Within PBEsol, a neutral vacant Hf site (next to 4 C and 2 N) in Hf<sub>5</sub>C<sub>4</sub>N (C2/m) (30-atom cell, chemical potentials of the pure elements) is found to have an E<sub>f</sub> of 7.77 eV.
A substitutional As impurity at the Sb site in TiCu<sub>2</sub>Sb (P4/mmm) (1-in-8 replacement) was studied in PBEsol, where its DOS within ~0.4 eV of E<sub>F</sub> equals 0.472 states/eV per atom.
Within HSE12s, Co6Al5CdSi3 (P31m) (far pair) is found to have a DOS within ~0.4 eV of E<sub>F</sub> of 0.382 states/eV per atom.
The (11-20) facet of HgZn<sub>2</sub>S<sub>2</sub>Se (P3m1) (film thickness 9.9 Å) was studied in r2SCAN, where its surface energy per unit area equals 0.34 J/m².